When a surface Cu atom (bonded to 9 Cu, and to 2 Ge of the adsorbate; 0.2 Å above the adsorbate-free surface's top heavy atom) beside intact adsorbed Ge2H6 on bare (111)-oriented copper surface (adsorption density 1.14 nm⁻²) is calculated with RPBE ΔSCF on r2SCAN+rVV10 geometries (remark: its lab check passed, but had no case like this; partly dissociated, with a bond stretched by over 18%; at best metastable, as a reacted form is lower), the Cu 2p3/2 binding energy (referenced to the Fermi level, calibrated to one measured line) is 933.18 eV and the Cu 2p3/2 core-level shift with respect to the substrate line is 0.37 eV.